r²SCAN predicts that chlorine substituting for oxygen in amorphous indium gallium zinc oxide (In:Ga:Zn = 5:1:3) (remark: a learned potential made the glass; not checked against measurements; the sites that gave a value needn't be typical; some of the neutral vacancies are shallow in r2SCAN, and may ionise in a larger cell) has a standard deviation over sites of the Fermi level, counted upwards from the conduction band minimum, at which the ion takes two electrons and parts into a neutral O vacancy and a distant ion (charge +1) of 0.37 eV.
HSE predicts that F on O's site in amorphous In-Ga oxide (In:Ga = 3:1) (remark: a learned potential made the glass; not checked against measurements; the sites that gave a value needn't be typical; some of the neutral vacancies are shallow in r2SCAN, and may ionise in a larger cell) has a standard deviation over sites of the Fermi level, counted upwards from the conduction band minimum, at which the ion takes two electrons and parts into a neutral O vacancy and a distant ion (charge +1) of 0.20 eV.
HSE06 (relaxed in HSE06) predicts that fluorine substituting for oxygen in amorphous indium gallium zinc oxide (In:Ga:Zn = 3:2:1) (remark: a learned potential made the glass; not checked against measurements; some of the neutral vacancies are shallow in r2SCAN, and may ionise in a larger cell) has a standard deviation over sites of the Fermi level, counted upwards from the conduction band minimum, at which the ion takes two electrons and parts into a neutral O vacancy and a distant ion (charge +1) of 0.15 eV.